Within HSE06, a (1 0 0)-oriented surface of SrNi4In2 in I4/mcm, no. 140 (7.8 Å film) is found to have a work function Φ of 4.0 eV.

Within PET-OMAD-S (machine-learned potential), Cu4C4N4SeS3 in Cm is found to have a bulk modulus B of 51 GPa.

ordered Mg0.5Zn0.5WN2 in Imm2, no. 44 was studied in PET-OMAD-S (machine-learned potential), where its cell volume per atom equals 10 Å3/atom.

GaAl6P7 in R3, no. 146 was studied in DD-PBE0, where its computed largest energy gap near the Fermi level equals 2.218 eV and its computed E_gap (HOMO-LUMO) equals 2.218 eV.

Ge6Si5C in Cm, no. 8 was studied in PET-OMat-S (machine-learned potential), where its polycrystalline shear modulus in the Voigt-Reuss-Hill approximation equals 53.17 GPa, its Hill-averaged Young's modulus equals 130.0 GPa, its maximum zone-centre vibrational frequency of the computational cell equals 541.9 cm-1, its isotropic Poisson ratio (VRH) equals 0.223, its hardness (Vickers, empirical estimate) equals 8.028 GPa and its longitudinal sound velocity vl (polycrystalline) equals 6.077 km s⁻¹.

Within PET-MAD-S 1.6 (machine-learned potential), Sr2Cu3Al6 in P-62m is found to have a bulk modulus B of 61 GPa.

Neutral antisite Mo on the Fe sublattice in MgMoFe4 in F-43m, no. 216 (24-atom cell, from the pure elements) was studied in r²SCAN (remark: doubtful), where its formation energy equals 0.4 eV.

Within r²SCAN, Co3Cu in R-3m, no. 166 is found to have a computed band-gap energy of 0.0 eV.

Within r²SCAN, neutral antisite In on the Bi sublattice in In5Bi in R32, no. 155 (24-atom cell, In-rich) (remark: doubtful: it includes the strain energy of another functional's geometry) is found to have a formation energy of 0.2 eV.

Cs3ClBr2 in P-3m1, no. 164 was studied in GGA-PBEsol, where its lowest Γ-point phonon frequency excluding acoustic modes (imaginary reported as negative) equals 38.13 cm-1.

The (110) surface of YSc4Pd5 in P4/mmm (9.4 Å film) was studied in HSE06, where its work function Φ equals 3.4 eV.

Within r2SCAN+rVV10, a (1 0 0)-oriented surface of CoPt2Cu4 in Immm, no. 71 (4.0 Å film) is found to have a near-Fermi-level density of states (DOS, window half-width ≈ 0.2 eV) of 0.479 states/eV per atom, a spin polarization near EF of -34.62 % and a largest local spin magnetic moment μ_spin of 2.199 μB.

Within r²SCAN, a (0 1 0)-oriented surface of Zr2Ru3PdSi3 in Amm2, no. 38 (5.4 Å film) is found to have a surface energy γ of 2.4 J m⁻².

A (0 0 1)-oriented surface of UWC2 in Pnma, no. 62 (11.0 Å film) was studied in SG4, where its work function Φ equals 4.7 eV.

HfCu4Zn4 in I4/mmm, no. 139 was studied in r²SCAN, where its near-Fermi-level density of states (DOS, window half-width ≈ 0.2 eV) equals 0.289 states/eV per atom.

A (1 0 0)-oriented surface of BaVAs2O8 in C2/m, no. 12 (12.3 Å film) was studied in r²SCAN, where its average distance from each atom to its closest neighbor equals 1.771 angstrom, its height difference between the highest and lowest nuclei in the film equals 11.91 angstrom and its shortest interatomic distance equals 1.578 angstrom.

Within GGA-PBEsol, a (1 0 0)-oriented surface of ordered InP0.5As0.5 in Pmn2_1, no. 31 (10.6 Å film) is found to have a CBM depth below vacuum of 4.1 eV.

Within WC, a (1 0 1)-oriented surface of Nb4CoAs in P4/mcc, no. 124 (7.8 Å film) (remark: doubtful: it includes the strain energy of another functional's geometry) is found to have a surface energy γ of 2.3 J m⁻².

La2TiRh4Si3 in C222, no. 21 was studied in GGA-PBEsol, where its near-Fermi-level density of states (DOS, window half-width ≈ 0.4 eV) equals 0.682 states/eV per atom.

Li3BiO4 in I-43m was studied in GGA-PBEsol, where its cell volume per atom equals 10 Å3/atom.

A (0 0 1)-oriented surface of LaBi2Sb2 in Cmcm, no. 63 (9.5 Å film) was studied in r²SCAN (remark: doubtful: it includes the strain energy of another functional's geometry), where its surface energy γ equals 0.3 J m⁻².

Within r²SCAN, a neutral Sb vacancy (site 4 of 6) in In7AsSb6 in R3m, no. 160 (42-atom cell) is found to have a near-Fermi-level density of states (DOS, window half-width ≈ 0.4 eV) of 0.125 states/eV per atom.

HfTiPd4 in Cmmm was studied in r²SCAN, where its D_calc equals 11.24 g cm⁻³, its average distance from each atom to its closest neighbor equals 2.730 angstrom, its cell parameter a equals 4.710 angstrom, its length of lattice vector b equals 8.696 angstrom, its cell length c equals 4.705 angstrom and its mean nearest-neighbour (NN) distance of titanium for a coordination number of 14 equals 2.934 angstrom.

rock-salt CrN in Fm-3m was studied in HSE06 (remark: not the ground state), where its magnetic moment equals 1.5 μ_B/atom.